DFT results

| Compound | Symmetry | Case | Method | Remark | Result | experiment |
|---|---|---|---|---|---|---|
| Bi2Si3O9 | P63/m | - | hybrid DFT (HSE06) | - | theoretical Eg (direct) 5.042 eV | - |
| MnAu5 | Amm2 | - | PET-OMat-S (machine-learned potential) | not the ground state | GH 21.48 GPa; Hill Young's modulus EH 60.86 GPa; ν_VRH 0.417; longitudinal acoustic velocity (polycrystalline average) 3.037 km s⁻¹; vt (polycrystal) 1.146 km s⁻¹; Debye temperature from elastic constants 148.8 K | - |
| Al6PSb5 | Pmmm | - | DFT (r2SCAN) | doubtful: it includes the strain energy of another functional's geometry | ΔHf 0.28 eV atom⁻¹ | - |
| SnSTe | P21/m | - | DFT (LDA) | - | average volume per atom 26.2 Å3/atom | - |
| ScCu4P2 | P42/mnm | - | PET-OMat-S (machine-learned potential) | - | GH 57.58 GPa; Hill Young's modulus EH 150.5 GPa; single-crystal elastic constant C11 201.3 GPa; single-crystal elastic constant C12 93.04 GPa; single-crystal elastic constant C13 89.76 GPa; single-crystal elastic constant C33 221.5 GPa | - |
| Ni4Pd4Fe | C2/m | +1% biaxial strain in the (100) plane | EAM (force field) | - | strain-induced change in total energy 1.961 meV per atom; mean in-plane stress (negative in compression) 2.401 GPa | - |
| Cd5Pd4 | C2/m | - | PET-MAD-S 1.6 (machine-learned potential) | - | bulk elastic modulus 107 GPa | - |
| beta-CuCNS | R3m | -1.6% uniaxial strain along [11-20] | HSE06+BSE | - | Eb (lowest direct exciton) 0.414 eV; energy of the lowest optically active exciton 3.285 eV; RI at 589 nm (incl. excitons) 2.335 | - |
| Mo3W2Nb3 | Immm | - | hybrid DFT (HSE06) | - | DOS within ~0.2 eV of EF 0.385 states/eV per atom | - |
| Sn3BaO4 | P-62c | - | MACE-MPA-0 (machine-learned potential) | - | bulk elastic modulus 40 GPa | - |
| CF2OS | P21/c | - | rVV10 | - | bulk elastic modulus 11 GPa | - |
| FeNi | R-3m | - | DFT (LDA) | - | DOS within ~0.2 eV of EF 0.942 states/eV per atom; Fermi velocity averaged over the Fermi surface 3.453 10⁵ m/s; spin polarisation near the Fermi level -40.34 %; maximum spin magnetic moment on a single atom 2.369 Bohr magnetons | Fe0.5Ni0.5 (alloy, Fm-3m): ordered moment 2.6 μB (for Fe, neutron diffraction and magnetometry) |